First-principles data

rhombohedral HfTeH2 (R3m, rhombohedral) by DFT (PBEsol) => lowest Γ-point phonon frequency excluding acoustic modes (imaginary reported as negative) 138.0 cm⁻¹
triclinic Na3Cu3P2Se4S4 (P1, triclinic) by HSE06 hybrid DFT (remark: doubtful: it includes the strain energy of another functional's geometry) => Na3Cu3P2S8–Na3Cu3P2Se8 mixing energy (P1 endmembers as reference) 3.095 meV/atom
orthorhombic Ti5Si (Cmmm, orthorhombic), (100) slab, 3.9 Å thick by r2SCAN+rVV10 => calculated energy gap 0.00 eV
trigonal Mn2GeI6 (P-31m, trigonal) by HSE06 hybrid DFT (remark: not the ground state) => calculated energy gap 3.25 eV
monoclinic W2Mo7Pt3 (Pm, monoclinic), hafnium on the molybdenum site (site 3 of 4), 1 of 14 replaced by HSE06 hybrid DFT => density of states within about 0.4 eV of the Fermi energy 0.646 states/eV per atom
tetragonal Y2SiS (I41/amd, tetragonal), chlorine on the sulfur site, 10% Cl doping by r2SCAN meta-GGA => unit-cell edge length a 5.707 Å, c-axis lattice parameter 11.47 Å, mean dopant–neighbour distance over the 6 closest atoms 2.950 Å, volume change per atom 0.293 %
tetragonal Mg12InSn3 (P4/mmm, tetragonal), neutral tin-on-magnesium antisite defect (site 3 of 5), calculated in a cell of 32 atoms by r2SCAN meta-GGA => density of states within about 0.4 eV of the Fermi energy 0.336 states/eV per atom
trigonal YScCu2O4 (P-3m1, trigonal), (11-20) slab, 8.4 Å thick by r2SCAN+rVV10 => surface energy per unit area 1.21 J/m^2
CsNaPbF6 (P312), In substituting for Pb, 25% In by r2SCAN meta-GGA => calculated maximum bandgap in the neighbourhood of the Fermi energy 4.271 eV, calculated ε(lowest unoccupied) − ε(highest occupied) 0.000 eV
KAgRuCl6 (P312) by r2SCAN meta-GGA => unit-cell edge length a 6.673 Å, c-axis lattice parameter 6.627 Å
Ru3PtGa4 (R-3m), (10-10) surface, 4.9 Å film by HSE06 hybrid DFT => work function φ 4.78 eV
CsKNa2TeSe (Pm) by r2SCAN meta-GGA => mean atomic volume 34.7 Å^3/atom
cubic KVCl6 (F-43m, cubic), (110) slab, 6.8 Å thick by HSE06 hybrid DFT => calculated energy gap 2.08 eV
monoclinic Bi3SbSe6 (P21/m, monoclinic), (010) slab, 8.2 Å thick by DFT (PBEsol) => electron affinity (EA) 3.98 eV
rhombohedral Ta2V3Co (R-3m, rhombohedral) by HISS => density of states within about 0.4 eV of the Fermi energy 0.739 states/eV per atom
monoclinic InSbS (Cm, monoclinic) by TASK => hole effective mass mh* harmonically averaged over directions 0.574 m_0